LaAlSc2O6 in P3m1
functional: DFT (PBE)
formation energy: -3.00 eV per atom

hexagonal TaCrN2 in P-6, #174
functional: SevenNet-0 (machine-learned potential)
formation energy: -0.53 eV per atom

WSi2 in Fm-3m
functional: DFT (PBE)
formation energy: 0.53 eV per atom
observed: WSi2 (I4/mmm): formation enthalpy -94.1 kJ/mol (298 K)

NiAs-type TiTe
functional: PET-OMAD-S (machine-learned potential)
formation energy: -0.69 eV per atom

orthorhombic Ga4As3Bi in Pmm2, #25
functional: LAK
remark: doubtful: it includes the strain energy of another functional's geometry
formation energy: -0.32 eV per atom

tetragonal CdSnS2 in P4mm, #99
functional: DFT-LDA
formation energy: -0.34 eV per atom

CoZnFe4O8 in F-43m
functional: PBE+U
formation energy: -1.69 eV per atom

monoclinic TaNbO5 in P2/m, #10
functional: DFT (PBEsol)
formation energy: -2.80 eV per atom

Hg4SSe3 in P3m1
functional: DFT-LDA
remark: doubtful: it includes the strain energy of another functional's geometry
formation energy: -0.21 eV per atom

orthorhombic EuIn2Al2 in Imm2, #44
functional: DFT (PBE)
formation energy: -0.22 eV per atom

trigonal Ta3Ge2Si in P-3m1, #164
functional: DFT-LDA
formation energy: -0.01 eV per atom

orthorhombic B2Al2N3P in Pmm2, #25
functional: PET-OMAD-S (machine-learned potential)
formation energy: -0.70 eV per atom

tetragonal WO3 in P4/ncc
functional: DFT (PBEsol)
remark: doubtful: it includes the strain energy of another functional's geometry
formation energy: -2.19 eV per atom
observed: WO3 (monoclinic, P21/c): formation enthalpy -842.7 kJ/mol (298 K)

CdPb3TeSe3 in Cm
functional: DFT (PBE)
formation energy: -0.47 eV per atom

Na2La2Si3O10 in I4/mmm
functional: r2SCAN meta-GGA
formation energy: -2.95 eV per atom

Mn2MgB2 in Cmmm
functional: DFT-LDA
remark: doubtful: it includes the strain energy of another functional's geometry
formation energy: -0.33 eV per atom

Pb2SSe in R-3m
functional: DFT-LDA
remark: doubtful: it includes the strain energy of another functional's geometry
formation energy: -0.54 eV per atom

TaTi2ReS8 in P2/m
functional: r2SCAN meta-GGA
remark: doubtful: it includes the strain energy of another functional's geometry
formation energy: -1.11 eV per atom

hexagonal Cu5Co3 in P-6m2, #187
functional: SevenNet-0 (machine-learned potential)
formation energy: 0.35 eV per atom

orthorhombic Lu2ScNb in Pmm2, #25
functional: LAK
remark: doubtful: it includes the strain energy of another functional's geometry
formation energy: 0.24 eV per atom

wurtzite ZnS, started as wurtzite
functional: optB88-vdW
remark: doubtful: it includes the strain energy of another functional's geometry
formation energy: -0.97 eV per atom
observed: ZnS (zinc blende, F-43m): formation enthalpy -49.2 kcal/mol (298 K)

In5Ga3Te8 in P3m1
functional: r2SCAN meta-GGA
remark: doubtful: it includes the strain energy of another functional's geometry
formation energy: -0.45 eV per atom

BiSb3Se3Te3, freestanding sheet
functional: rSCAN
formation energy: -0.21 eV per atom

In2ScAlO6 in P4/mmm
functional: DFT (PBEsol)
formation energy: -1.90 eV per atom

orthorhombic VTi3Si8 in Pmm2, #25
functional: DFT (PBE)
remark: doubtful: it includes the strain energy of another functional's geometry
formation energy: -0.48 eV per atom

rhombohedral Mg6ZnO7 in R-3m, #166
functional: DFT (PBE)
remark: doubtful: it includes the strain energy of another functional's geometry
formation energy: -2.48 eV per atom

tetragonal HfZrGe2O8 in I-4, #82
functional: AM05
remark: doubtful: it includes the strain energy of another functional's geometry
formation energy: -2.58 eV per atom

rhombohedral CdZnO2 in R-3m, #166
functional: DFT (PBE)
formation energy: -1.12 eV per atom

orthorhombic GeC in Imm2, #44
functional: PET-OMat-S (machine-learned potential)
remark: doubtful: it includes the strain energy of another functional's geometry
formation energy: 0.75 eV per atom

orthorhombic In2AlAs2Sb in Imm2, #44
functional: PET-OMat-S (machine-learned potential)
formation energy: -0.22 eV per atom

orthorhombic Sn2Zn2Se3Te in Pmmm, #47
functional: PET-OMat-S (machine-learned potential)
formation energy: -0.29 eV per atom

Pt2Si in I4/mmm
functional: DFT (PBE)
formation energy: -0.72 eV per atom
observed: formation enthalpy -213.4 kJ/mol